Calculated properties

La₂YAl₂ (space group P4/mbm, tetragonal) by r2SCAN → density of states at the Fermi level 1.05 per eV per atom
PdTi₃S₆ (space group P3̄1c, trigonal) by r2SCAN → Pd 4d electron count per atom (filled states) 9.0, Pd 4d-band center vs. E_F (occupied states) -2.98 eV, Ti 3d electron count per atom (filled states) 2.7, Ti 3d-band center vs. E_F (occupied states) -3.37 eV, S 3p electron count per atom (filled states) 4.6, S 3p-band center vs. E_F (occupied states) -3.84 eV
Ca₂Ni₃PdGe₄ (space group P4̄m2, tetragonal) by r2SCAN → EFG V_zz (Ca) 0.69 ×10²¹ V/m², η of the EFG at Ca 0.07, absolute value of eQV_zz/h at the calcium nucleus 0.678 MHz, maximum calcium nuclear quadrupole resonance (NQR) frequency 0.145 MHz, EFG V_zz (Pd) 3.64 ×10²¹ V/m², η of the EFG at Pd 0.00
SrIrAl (space group P4/nmm), 193Ir Mössbauer spectrum by r2SCAN → Ir isomer shift relative to Ir metal 1.85 mm/s
CaRh3ZnSi (space group P-6m2) by r2SCAN → shear modulus G 52.7 GPa, Young's modulus E 141 GPa, Poisson's ratio ν 0.34, crystallographic density D_x 7.40 g/cc, bulk modulus 140 GPa, universal elastic anisotropy (A_U) 0.53
Bi6WO12 (space group R-3) by GW (G₀W₀@r2SCAN) → calculated band gap 3.58 eV
Ta₃GeC (space group Cmcm, orthorhombic) by r2SCAN → average Bader volume per Ta atom 14.3 Å³, average Bader volume per Ge atom 18.4 Å³, average Bader volume per C atom 11.3 Å³
InCrF₄ (space group C2/m, monoclinic) by r2SCAN+U+rVV10 → calculated band gap 1.20 eV
Ca₅Pd₂In (space group I4/mcm, tetragonal) by r2SCAN → plasma frequency 2.04 eV, rms band velocity at the Fermi level 4.17 ×10⁵ m/s, ρ_0λ product 52.2 ×10⁻¹⁶ Ω m², smallest intraband plasma frequency 1.99 eV, maximum Drude plasma frequency 2.07 eV, resistivity–mean free path product along the best axis 50.5 ×10⁻¹⁶ Ω m²
Ir₅Ga₂Si (space group Pbam, orthorhombic) by r2SCAN → Si 3p electron count per atom (filled states) 2.7, Si 3p-band center vs. E_F (occupied states) -5.39 eV
Sr₂YCu₂CrO₈ (space group P4/mmm, tetragonal) by r2SCAN+U → avg. Bader charge (Sr) 1.65 e, avg. Bader charge (Y) 2.23 e, avg. Bader charge (Cu) 1.12 e, avg. Bader charge (Cr) 2.21 e, avg. Bader charge (O) -1.25 e
FrZn₂HP₂O₈ (space group Cmce, orthorhombic) by r2SCAN → NN H–O separation 1.20 angstrom, NN P–O separation 1.53 angstrom, NN Zn–O separation 1.93 angstrom, NN Fr–O separation 3.20 angstrom
Ir₂AuSi₄ (space group R3̄m, rhombohedral) by r2SCAN → DOS at E_F with SOC 0.34 per eV per atom
Hf₃CoTe (space group P2₁/m, monoclinic) by r2SCAN → reflectance at 450 nm 49 %, reflectance at 550 nm 50 %, reflectance at 633 nm 50 %, reflectance at 650 nm 50 %
CaRh3Si2 (space group P6/mmm) by r2SCAN → avg. Bader charge (Ca) 1.45 e, avg. Bader charge (Rh) -0.92 e, avg. Bader charge (Si) 0.66 e
Mn₈O₁₃F₃ (space group P1, triclinic) by r2SCAN+U → cell volume per atom 9.8 A^3/atom
Sc₂RuAuC (space group P4/mmm, tetragonal) by r2SCAN → cell volume per atom 16.0 A^3/atom
Sc2Zn2Sn (space group P4/mbm) by r2SCAN → Sn 5p electron count per atom (filled states) 3.7, Sn 5p-band center vs. E_F (occupied states) -3.03 eV
CaAg₄In (space group F4̄3m, cubic) by r2SCAN (remark: metallic, and in good metals electrons carry most of the heat) → bulk modulus divided by modulus of rigidity 2.79, longitudinal acoustic velocity 3.75 km s⁻¹, shear sound velocity 1.85 km s⁻¹, Debye sound velocity v_D 2.07 km s⁻¹, θ_Debye 226 K, theoretical minimum κ_L 0.55 W/mK
VFeCoGe (space group F4̄3m, cubic) by r2SCAN → avg. Bader charge (V) 1.02 e, avg. Bader charge (Fe) -0.33 e, avg. Bader charge (Co) -0.35 e, avg. Bader charge (Ge) -0.34 e
Y₂Sc₃ (space group I4/mmm, tetragonal) by r2SCAN → largest spin magnetic moment in an atom-centered sphere 0.64 Bohr magnetons
CoZn₂Ga (space group Pmmn, orthorhombic) by r2SCAN → Ga 4p electron count per atom (filled states) 3.1, Ga 4p-band center vs. E_F (occupied states) -4.42 eV
Zr₂Ti₂N₃ (space group C2/m, monoclinic) by r2SCAN → unscreened plasma energy of the conduction electrons 3.70 eV, lowest of the three principal unscreened plasma energies 3.31 eV, lowest plasmon frequency 15.14 eV, solar absorptance of an opaque sample 43 %, VLT (10 nm film) 23 %, hyperbolic bandwidth 0.00 eV
NiZn₂ (space group Cmcm, orthorhombic) by r2SCAN → ρ × λ (worst axis) 14.6 ×10⁻¹⁶ Ω m²